Crystal  Symmetry  Method  Density [g/cm³]  Mean distance to the nearest neighbour [Å]  Lattice constant a [Å]  Lattice constant c [Å]  Mean distance from the Sc site to its 12 nearest neighbours [Å]
Sn2ScKO6  P4/mmm  PBEsol  5.418  2.153  3.986  8.053  2.652